Simulation summary

r2SCAN run on ThAu2 (P6/mmm), at 3 GPa finished: frequency of the lowest Γ-point optical mode (negative values denote imaginary frequencies) = 66.28 cm⁻¹
Stillinger-Weber (force field) run on Hg2SSe (P-4m2), [001] axis strained uniaxially by -0.5% finished: frequency of the lowest Γ-point optical mode (negative values denote imaginary frequencies) = 69.81 cm⁻¹
LDA run on WMoS4 (P-6m2) finished: frequency of the lowest Γ-point optical mode (negative values denote imaginary frequencies) = 32.19 cm⁻¹
r2SCAN run on CaCd2As2 (P-3m1) finished: frequency of the lowest Γ-point optical mode (negative values denote imaginary frequencies) = 63.74 cm⁻¹